tetragonal TiNbGe (space group I4/mmm) | DFT (LDA) (remark: doubtful: it includes the strain energy of another functional's geometry) | ΔE relative to P-62m 39.58 meV atom⁻¹
hexagonal Ti2Si (space group P63/mmc) | DFT-PBEsol | ΔE relative to P-62m 38.09 meV atom⁻¹
tetragonal PtAg5 (space group P4/mmm) | WC (remark: doubtful: it includes the strain energy of another functional's geometry) | ΔE relative to P-62m -4.75 meV atom⁻¹
tetragonal HfTiSi (space group I4/mmm) | DFT-HSE06 (remark: doubtful: it includes the strain energy of another functional's geometry) | ΔE relative to P-62m 61.81 meV atom⁻¹
Ti2Ge (space group I4/mcm) | MACE-MPA-0 (machine-learned potential) | ΔE relative to P-62m 67.91 meV atom⁻¹
CaCuAl (space group I4/mmm) | SCAN (remark: doubtful: it includes the strain energy of another functional's geometry) | ΔE relative to P-62m -23.01 meV atom⁻¹